Simulation summary

Compound & Symmetry & Method & Remark & Result \\
\hline
NaLiCs2S2 & C2/m & HSE06 & doubtful & hole mass (harmonic mean over directions) 1.128 m_e \\
CaMgFe4O6 & C2/m & HSE06 & - & highest zone-centre vibration of the computed cell 531.6 cm⁻¹; largest spin moment on one atom 3.605 μB \\